Computed values

compound & space group & system & functional & remark & result \\
\hline
gaseous WCl4(OH) & - & name: tetrachloro(hydroxo)tungsten & ωB97M-V//ωB97X-D3(BJ) & - & W 5d share of the extra electron's orbital in the relaxed anion 70 %; Cl 3p share of the extra electron's orbital in the relaxed anion 20 %; root-mean-square radius of the extra electron's orbital in the relaxed anion 1.6 Å \\
4H-carborundum & - & As-O pair (As_Si–O_i), 4H polytype, charge 0, spin 1/2, on the quasi-cubic site of Si, about C1 symmetry, nucleus: Si with 4 C at 1.88 to 1.89 Å, 2.73 Å from the atom with the most spin & PBEsol on HSE06 geometries & this charge is never the stable one; probably depends on the cell's size & net spin on the atom (in its Voronoi cell) 0.044 electrons \\
SiO2 on Si0.75Ge0.25(001) strained to Si & - & O vacancy with added F (charge -1; 3.8 Å into the amorphous SiO2 from the interface; nearest its centre are Si at 0.6 Å, O at 1.4 Å and O at 1.5 Å) in a stack & PBEsol on HSE06 geometries & atoms' shifts narrowly missed their lab check; one small model of the interface; the alloy is an ordered stand-in & initial-state Si 2p binding-energy shift caused by the defect (one atom 4.3 Å from the defect's centre) -0.14 eV; initial-state O 1s binding-energy shift caused by the defect (one atom 4.5 Å from the defect's centre) -0.23 eV; initial-state O 1s binding-energy shift caused by the defect (one atom 4.7 Å from the defect's centre) -0.24 eV; initial-state Si 2p binding-energy shift caused by the defect (one atom 5.0 Å from the defect's centre) -0.19 eV; initial-state Ge 2p binding-energy shift caused by the defect (one atom 5.0 Å from the defect's centre) -0.56 eV; initial-state O 1s binding-energy shift caused by the defect (one atom 5.0 Å from the defect's centre) -0.24 eV \\
3-layer MoS2 nanosheet with mirror-symmetric AbA–BcB–AbA stacking & - & planes listed from the bottom, A/B/C for anions, doped via symmetric top and back gates, Fermi-Dirac smearing of 300 K, atomic coordinates frozen & rev-vdW-DF2 with spin-orbit coupling & not checked against measurements & share of the carriers on layer 1 from the bottom with 3×10¹³ holes per cm² 0.22; share of the carriers on layer 2 from the bottom with 3×10¹³ holes per cm² 0.55; share of the carriers on layer 3 from the bottom with 3×10¹³ holes per cm² 0.22; share of the carriers on layer 1 from the bottom with 1×10¹³ holes per cm² 0.20; share of the carriers on layer 2 from the bottom with 1×10¹³ holes per cm² 0.59; share of the carriers on layer 3 from the bottom with 1×10¹³ holes per cm² 0.20 \\
V_O defect in the interface region of a-HfO2 on a-InGaZn4O7 & - & layer: amorphous InGaZn4O7, distance from interface 1: 1.8 Å, bonded atoms: 1 Ga + 1 In + 2 Zn & DFT-HSE06 & one site in one model; one charge is only metastable; the glass itself may hold the carrier; not converged with the cell's size; a lower structure may be missing; this method missed its lab check; includes rebonding & mass-weighted displacement ΔQ between the charge states (+2/0) 14.2 amu^½ Å \\
nickel & Fm-3m & H bound to a monovacancy, ferromagnetic, H with 5 Ni neighbors & RPBE & rough, from a coarse k-mesh & relaxation volume -2.3 Å³ \\
amorphous InGaZnO4 with a low mass density of 5.24 g cm⁻³ & - & O atom (bonded to 3 In; 3.95 Å from the defect) at an O vacancy holding one H (charge -1; as H on metal; the missing O was bonded to 2 In and 1 Ga; nearest metals In at 1.6 Å, In at 2.0 Å, In at 2.9 Å, In at 3.5 Å and Ga at 3.5 Å) & LAK on r2SCAN geometries & such values missed their lab check; a learned potential made the glass; metals trap two of the electrons, and in HSE06 such forms are almost never as stable as charge +1 & quadrupole coupling C_Q of ¹⁷O 3.27 MHz \\
a-InGaZnO (In:Ga:Zn = 5:1:6) & - & Ga atom (neighbours O at 1.82, 1.82 and 1.82 Å; H at 1.66 Å; nearest metal Zn at 3.10 Å; 1.66 Å from the defect) at an O vacancy holding two H (charge 0; as two H on metals; the missing O was bonded to 2 In and 1 Ga; nearest metals Ga at 1.8 Å, In at 2.1 Å, Zn at 3.0 Å, In at 3.2 Å and Zn at 3.4 Å) & HSE06 on r2SCAN geometries & such values missed their lab check; a learned potential made the glass; includes a lasting rearrangement of the glass; the sign means little, as η is near 1 & quadrupole coupling C_Q of ⁷¹Ga 14.8 MHz; field-gradient asymmetry η 0.93 \\
isolated Mo adatom at the A-type step (square microfacet) of Cu(111) & - & - & transition-state theory on PBEsol with r2SCAN+rVV10's prefactor & the same calculation in r2SCAN+rVV10 missed its lab check on barriers; the adatom is metastable, as it's lower once it enters or rearranges the surface & rate per path of descending the step by a hop (25 °C) 0.16 s⁻¹; rate per path of descending the step by a hop (100 °C) 65 s⁻¹; rate per path of descending the step by a hop (250 °C) 60000 s⁻¹; rate per path of descending the step by a hop (400 °C) 2.6e+06 s⁻¹ \\
a-InGaZnO (In:Ga:Zn = 1:3:2) & - & O atom (bonded to 2 In and 1 Ga at 1.80 to 2.20 Å), sample 5, generated by quenching, no defect introduced & r2SCAN with semicore states & such values missed their lab check; a learned potential made the glass & quadrupole coupling C_Q of ¹⁷O 4.29 MHz \\
one oxygen atom incorporated on the silicon sublattice of CoSi at 0.6 Å below the Co/Si-terminated (100) face & - & off-site relaxation of O & RPBE on rescaled rev-vdW-DF2 geometries & the same calculation in rev-vdW-DF2 missed its lab check on pure metals & segregation energy (from the like site 4.4 Å deep, negative if this site is favored) -2.21 eV \\
abstraction reaction MoOCl3 + CH3 → MoOCl2 + CH3Cl in the gas phase & - & - & PW6B95-D3(BJ)//ωB97X-D3(BJ) & the same calculation in ωB97M-V missed its lab check on transition metals' reaction enthalpies & reaction enthalpy at 298 K -27.0 kJ/mol \\
Mo(NMe2)4 adsorbed on amorphous SiO2 with 2.1 OSiMe3 and 2.1 OH per nm² & - & adsorbed as the whole molecule, 0.69 per square nanometre & r2SCAN+rVV10 & one small patch, and a learned potential made the glass; the surface is metastable, as it has a lower form & deformation energy of the surface 0.08 eV; deformation energy of the adsorbate 0.03 eV; interaction energy of the deformed adsorbate and surface -0.82 eV; nonlocal dispersion term of the adsorption energy -0.56 eV \\
hydroxylated α-Al2O3(0001), with 15.3 bridging OH per nm², after replacing 5.1 OH per nm² by F & - & 1.37 nm² cell & r2SCAN+rVV10 & from a provisional projection & mean F-Al ICOHP (added F bonded to 2 Al) -4.92 eV; mean F-Al bond order ICOBI (added F bonded to 2 Al) 0.34 \\
Pb adatom on free-standing single-layer hexagonal BN with an SW defect & - & at the energy maximum along the penetration reaction coordinate & r2SCAN+rVV10 & the atom heals the defect & height above the sheet's mid-plane 0.41 Å; Bader charge of Pb 1.20 e; Hirshfeld moment of Pb 0.00 μB; net spin moment 0 μB; shortest Pb-N distance 2.04 Å; deformation energy of the sheet 6.48 eV \\
Ga in place of one Ni atom 0.7 Å below the Ni-terminated δ-Ni2Si(100) surface & - & axes b < a < c, Ga relaxes off the site & BEEF-vdW on rescaled rev-vdW-DF2 geometries & the same calculation in rev-vdW-DF2 missed its lab check on pure metals; the clean slab may be magnetic & substitution energy (Ga taken from gaseous GaH3 minus 3/2 H2, Ni returned to ferromagnetic solid Ni) -1.39 eV \\
F on O's site in amorphous In-Zn oxide (In:Zn = 1:5) & - & at an O site originally bonded to Zn at 1.96 Å, Zn at 1.98 Å, Zn at 2.00 Å, In at 2.23 Å & DD-PBE0 & a learned potential made the glass; not checked against measurements; one site in one model & reaction energy of filling the O vacancy (negative if favourable) (from ½F2, charge 0 when empty and +1 when filled, Fermi level at the conduction band minimum) -4.22 eV; reaction energy of filling the O vacancy (negative if favourable) (from ½F2, charge +2 when empty and +1 when filled, Fermi level at the conduction band minimum) -5.04 eV \\
O vacancy with 2 added H atoms near the amorphous HfO2/amorphous In3GaZn2O8 interface & - & 0.5 Å into the a-In3GaZn2O8 from interface 2 & DFT-r2SCAN & one site in one model; the defect moves or rebonds away from this site; a lower structure may be missing; the passivant doesn't stay bonded at the defect; its depth differs with its charge; not checked against measurements & binding energy (positive if bound) relative to 2 separate atoms of interstitial H 6.3 Å into the amorphous In3GaZn2O8 (Fermi level at the VBM of amorphous In3GaZn2O8) -1.10 eV; binding energy (positive if bound) relative to 2 separate atoms of interstitial H 6.3 Å into the amorphous In3GaZn2O8 (Fermi level at mid-gap of amorphous In3GaZn2O8) -1.10 eV; binding energy (positive if bound) relative to 2 separate atoms of interstitial H 6.3 Å into the amorphous In3GaZn2O8 (Fermi level at the CBM of amorphous In3GaZn2O8) -1.10 eV \\
clean Mo(110) surface & - & inhibitor layer of methoxytrimethylsilane (bound by SiMe3(OMe) → SiC4H11O* + ½ H2), 1.54 nm² supercell & RPBE//r2SCAN+rVV10 & r2SCAN+rVV10 missed its lab check on layers' densities and losses & saturation coverage (until sites run out or further molecules gain over 0.9 eV less than the first) 2.6 molecules per nm² \\
gas-phase conversion of RuCl4 to Ru(CH3O)Cl3 via protonolysis by CH3OH with release of HCl & - & - & ωB97X-D3(BJ) & a ground state's spin is unsure & reaction entropy at 298 K and 1 bar 0.1 J/(mol K); zero-point contribution to the reaction enthalpy -10.3 kJ/mol \\
a-Si3N4 (4.3 NH2/nm², 4.3 NH/nm²) vs. a-SiO2 (4.1 OH/nm²) & - & initial uptake of dichlorobis(cyclopentadienyl)hafnium with no inhibitor, gas-phase precursor at a pressure of 10 Pa & transition-state theory on r2SCAN+rVV10 (no better than guessing on published processes) & this method missed its lab check on sticking probabilities; first steps on ideal surfaces, not a film's selectivity; one patch of a glass that a learned potential made; the reference surface relaxed to a lower form; the slab has a lower form; this approach missed its lab check on selectivity; uptake on SiO2 may be too low & log10 of the uptake rate on Si3N4 over that on SiO2 (250 °C) -4.2; log10 of the uptake rate on Si3N4 over that on SiO2 (350 °C) -3.1 \\
amorphous In-Ga-Zn oxide (In:Ga:Zn = 2:2:1) & - & H atom (neighbours Zn at 1.91 Å (which has 4 O), In at 1.93 Å (5 O), In at 2.08 Å (6 O); nearest O at 2.45 and 2.46 Å) at interstitial H (charge -1; as H on metal; nearest metals Zn at 1.9 Å, In at 1.9 Å, In at 2.1 Å, In at 3.2 Å and In at 3.3 Å) & HSE06 on r2SCAN geometries & such values missed their lab check, which had only other elements; a learned potential made the glass; usually not the lowest form at this charge & quadrupole coupling C_Q of ²H -0.034 MHz; field-gradient asymmetry η 0.84 \\
bare monoclinic HfO2(-111) & - & Cl atom (bonded to Mo, and to Hf of the surface; one of 2 alike) of intact adsorbed MoO2Cl2, coverage 0.76 per nm² & r2SCAN ΔSCF on r2SCAN+rVV10 geometries & not checked against measurements & core-level Cl 2p3/2 binding-energy shift (relative to Cl bonded to Mo in gaseous MoO2Cl2) -2.67 eV; initial-state part of the Cl 2p3/2 shift (relative to Cl bonded to Mo in gaseous MoO2Cl2) -1.35 eV; final-state (screening) part of the Cl 2p3/2 shift (relative to Cl bonded to Mo in gaseous MoO2Cl2) -1.32 eV \\
amorphous Si3N4 with 4.3 NH2 and 4.3 NH per nm² & - & WF6 adsorbed, 1.16 nm² cell & transition-state theory on HSE06-D3(BJ)//r2SCAN+rVV10 & not checked against measurements; one patch of a glass that a learned potential made; the adsorbed molecule has a nearly broken bond; the slab has a lower form & Arrhenius activation energy of molecular desorption (250 °C) 1.13 eV; log10 of the rate constant of molecular desorption in s⁻¹ (150 °C) 5.5; log10 of the rate constant of molecular desorption in s⁻¹ (250 °C) 8.1; log10 of the rate constant of molecular desorption in s⁻¹ (350 °C) 9.8; log10 of the rate constant of molecular desorption in s⁻¹ (450 °C) 11.0 \\